Simulation summary

MnAgNaBr<sub>4</sub> (Imma, No. 74) | HSE06 | calculated least direct gap 3.57 eV